Calculations on MgPt<sub>5</sub> (Cmmm, No. 65) (+1.5% uniaxial strain along [100], other dimensions held) with DFT (r2SCAN) (remark: without LO-TO splitting) yield a highest-frequency Γ mode without LO–TO splitting of 281 cm^-1. With DFT (PBEsol), we obtain for MnRu<sub>2</sub>Ti (P4/mmm, No. 123) (remark: without LO-TO splitting) a highest-frequency Γ mode without LO–TO splitting of 280 cm^-1. With DFT (PBEsol), we obtain for ordered CsSnCl<sub>2.5</sub>I<sub>0.5</sub> (Amm2, No. 38) (remark: without LO-TO splitting) a highest-frequency Γ mode without LO–TO splitting of 235 cm^-1. Calculations on Cl<sub>2</sub>FOP (P2<sub>1</sub>/c, No. 14) (at 8 GPa) with MACE-MPA-0+D3(BJ) (machine-learned potential) (remark: without LO-TO splitting) yield a highest-frequency Γ mode without LO–TO splitting of 1276 cm^-1. Calculations on LaSc<sub>4</sub> (I4/m, No. 87) with DFT (PBEsol) (remark: without LO-TO splitting) yield a highest-frequency Γ mode without LO–TO splitting of 184 cm^-1. With DFT (PBEsol), we obtain for ordered Mg<sub>0.6</sub>Zn<sub>0.4</sub>O (Immm, No. 71) (at 6 GPa) (remark: without LO-TO splitting) a highest-frequency Γ mode without LO–TO splitting of 603 cm^-1. Calculations on BBe<sub>2</sub>F<sub>2</sub>KO<sub>3</sub> (R32, No. 155) with DFT (PBEsol) (remark: without LO-TO splitting) yield a highest-frequency Γ mode without LO–TO splitting of 1301 cm^-1. Calculations on BeHg<sub>3</sub>S<sub>4</sub> (I-42m, No. 121) (-0.5% biaxial strain in the (001) plane) with HISS (remark: without LO-TO splitting) yield a highest-frequency Γ mode without LO–TO splitting of 506 cm^-1. Calculations on Mg<sub>3</sub>SeTe<sub>2</sub> (Immm, No. 71) with r2SCAN+D3(BJ) (remark: without LO-TO splitting) yield a highest-frequency Γ mode without LO–TO splitting of 236 cm^-1. With DFT (PBEsol), we obtain for ordered In<sub>0.6</sub>Ga<sub>0.4</sub>P<sub>0.4</sub>Sb<sub>0.6</sub> (R3m, No. 160) (remark: without LO-TO splitting) a highest-frequency Γ mode without LO–TO splitting of 311 cm^-1. Calculations on Br<sub>3</sub>Cl<sub>2</sub>NbRb<sub>2</sub>Se (Fmm2, No. 42) with DFT (PBEsol) (remark: without LO-TO splitting) yield a highest-frequency Γ mode without LO–TO splitting of 336 cm^-1. With PET-MAD-S 1.6 (machine-learned potential), we obtain for Ga5P4Sb (Imm2) (remark: without LO-TO splitting) a highest-frequency Γ mode without LO–TO splitting of 374 cm^-1. With DFT (PBEsol), we obtain for ordered Mg<sub>0.25</sub>Zn<sub>0.75</sub>S<sub>0.625</sub>Se<sub>0.375</sub> (P3m1, No. 156) (remark: without LO-TO splitting) a highest-frequency Γ mode without LO–TO splitting of 370 cm^-1. Calculations on ClFIY (R3m, No. 160) with rVV10 (remark: without LO-TO splitting) yield a highest-frequency Γ mode without LO–TO splitting of 332 cm^-1. With DFT (r2SCAN), we obtain for CaSe<sub>3</sub>TeZn<sub>3</sub> (R3m, No. 160) (remark: without LO-TO splitting) a highest-frequency Γ mode without LO–TO splitting of 261 cm^-1. With r2SCAN+D3(BJ), we obtain for As2Sb2S3 (R-3m) (remark: doubtful: it relaxed to a cell whose proportions differ from the given one's by over 8%; without LO-TO splitting) a highest-frequency Γ mode without LO–TO splitting of 303 cm^-1. With DFT (PBEsol), we obtain for Al<sub>5</sub>Pt (P-3m1, No. 164) (on the lattice of NiAl5) (remark: without LO-TO splitting) a highest-frequency Γ mode without LO–TO splitting of 381 cm^-1. With hybrid DFT (HSE06), we obtain for CaInAlGe2 (P3m1) (on the lattice of SrInAlGe2) (remark: without LO-TO splitting) a highest-frequency Γ mode without LO–TO splitting of 264 cm^-1. With DFT (PBEsol), we obtain for Rb2BiOF5 (I4mm) (remark: without LO-TO splitting) a highest-frequency Γ mode without LO–TO splitting of 671 cm^-1. Calculations on CaH<sub>6</sub>IrNa (F-43m, No. 216) with N12 (remark: without LO-TO splitting) yield a highest-frequency Γ mode without LO–TO splitting of 2083 cm^-1. Calculations on CrB-type SiY with vdW-DF3-opt2 (remark: without LO-TO splitting) yield a highest-frequency Γ mode without LO–TO splitting of 337 cm^-1. Calculations on AsIn<sub>4</sub>N<sub>2</sub>P (I-4, No. 82) (+1.5% biaxial strain in the (001) plane) with DFT (r2SCAN) (remark: without LO-TO splitting) yield a highest-frequency Γ mode without LO–TO splitting of 498 cm^-1. With DFT (r2SCAN), we obtain for CGe2Si5 (P3m1) (+1.5% shear strain between [11-20] and [1-100]) (remark: without LO-TO splitting) a highest-frequency Γ mode without LO–TO splitting of 636 cm^-1. Calculations on LaO<sub>3</sub>Y (R-3, No. 148) with DFT (r2SCAN) (remark: without LO-TO splitting) yield a highest-frequency Γ mode without LO–TO splitting of 555 cm^-1. Calculations on Ge<sub>2</sub>HfNb<sub>2</sub>Ta (I4mm, No. 107) with PET-MAD-S 1.6 (machine-learned potential) (remark: without LO-TO splitting) yield a highest-frequency Γ mode without LO–TO splitting of 287 cm^-1. With DFT (PBEsol), we obtain for Au<sub>2</sub>InY<sub>3</sub> (P4/mmm, No. 123) (-1% biaxial strain in the (100) plane) (remark: without LO-TO splitting) a highest-frequency Γ mode without LO–TO splitting of 170 cm^-1. Calculations on HfIn<sub>3</sub>Nb<sub>2</sub>Ti<sub>6</sub> (Cmmm, No. 65) (+2.4% biaxial strain in the (001) plane) with PET-OMat-S (machine-learned potential) (remark: without LO-TO splitting) yield a highest-frequency Γ mode without LO–TO splitting of 226 cm^-1. Calculations on K5AuCl4 (C2/m) with DFT (PBEsol) (remark: without LO-TO splitting) yield a highest-frequency Γ mode without LO–TO splitting of 158 cm^-1. With DFT-LDA, we obtain for ScInS2 (R-3m) (remark: without LO-TO splitting) a highest-frequency Γ mode without LO–TO splitting of 323 cm^-1. With PET-OMat-S (machine-learned potential), we obtain for AuCa<sub>2</sub>Sr (P4mm, No. 99) (remark: without LO-TO splitting) a highest-frequency Γ mode without LO–TO splitting of 155 cm^-1. With hybrid DFT (HSE06), we obtain for AgF<sub>4</sub>H<sub>2</sub>K (I422, No. 97) (remark: without LO-TO splitting) a highest-frequency Γ mode without LO–TO splitting of 1338 cm^-1. With DFT (PBEsol), we obtain for N<sub>5</sub>Sc<sub>4</sub>Y (I4/m, No. 87) (remark: without LO-TO splitting) a highest-frequency Γ mode without LO–TO splitting of 566 cm^-1.